Computed values

Within DFT-PBE, CuF₃ [R3̄c] is found to have a formation energy of -1.4 eV atom⁻¹.

Within DFT-r2SCAN, U₂Hf₃Ga₃ [P6₃/mcm] is found to have a crystal density of 12.26 g cm⁻³, a decomposition energy (negative if stable) of 168 meV per atom, a cohesive energy of 5.10 eV atom⁻¹ and an electronic density of states at the Fermi level N(E_F) of 1.07 per eV per atom.

Within DFT-r2SCAN, LuIrBe [P4/nmm] is found to have a volume of 16 Å³ per atom.

Si [Pmmn] was studied in DFT-r2SCAN, where its compression modulus equals 89 GPa. As measured, Si (Fd-3m) has a bulk modulus of 98 GPa (isothermal).